DFT results

Within transition-state theory on rev-vdW-DF2//r2SCAN+rVV10, the reaction O-H* + MoCl5 → O-MoCl4* + HCl at a full inhibitor layer of 3-hexyne (bound by hexyne + H* → C6H11*; 2.5 per nm²) on a-HfO$_{2}$ with a surface OH coverage of 6.7 per nm² (1.19 nm² cell, gas at 10 Pa) (remark: not checked against measurements; an unconfirmed saddle; one patch of a glass that a learned potential made; with estimated vibrations) is found to have a log10 of the probability of reaction per gas-surface collision at 400 °C of -7.3.

Within HSE06, an adatom of F on free-standing monolayer 1T-PtSe2 (remark: such values missed their lab check) is found to have an ε(+/0) − E$_{v}$ of 0.61 eV, an E$_{c}$ − ε(+/0) of 1.37 eV, a defect level ε(+1/0) with respect to the vacuum level of -5.52 eV, an ε(0/−) − E$_{v}$ of 1.31 eV, an E$_{c}$ − ε(0/−) of 0.67 eV and a defect level ε(0/-1) with respect to the vacuum level of -4.83 eV.

A Ga atom (neighbours O at 1.81, 1.84, 1.93 and 2.14 Å; H at 1.72 Å; nearest metal Ga at 2.78 Å; 1.72 Å from the defect) at an O vacancy holding one H (charge +1; as H on metal; the missing O was bonded to 4 Ga; nearest metals Ga at 1.8 Å, Ga at 2.0 Å, Ga at 2.2 Å, Ga at 2.2 Å and Ga at 3.3 Å) in amorphous indium gallium oxide with an atomic In:Ga ratio of 1:2 was studied in LAK on r2SCAN geometries (remark: such values missed their lab check; a learned potential made the glass), where its ⁷¹Ga quadrupole coupling C_Q (eQV_zz/h) equals -25.9 MHz and its η (EFG) equals 0.49.

subsurface interstitial H in stepped Mo(321) (the most weakly bound atom of an adsorbed layer of 14.4 H atoms/nm² (8 per cell), with the others left on the surface, most stable site up to 2.15 Å deep) was studied in rev-vdW-DF2, where its lowest of the three vibrational frequencies of H (host atoms fixed) equals 784 cm⁻¹, its ν$_{mid}$(H) (middle of 3 modes, fixed host) equals 1364 cm⁻¹ and its frozen-host frequency of the hardest of the three vibrational modes of the hydrogen atom equals 1766 cm⁻¹.